Computed values

| crystal | case | functional | mean distance to the nearest neighbour [Å] | height between the outermost atoms [Å] | shortest distance from As to its first shell of neighbours [Å] | longest distance from As to its first shell of neighbours [Å] |
|---|---|---|---|---|---|---|
| As | isolated sheet, biaxially strained in plane by -1% | DFT-LDA | 2.443 | 2.402 | 2.443 | 2.484 |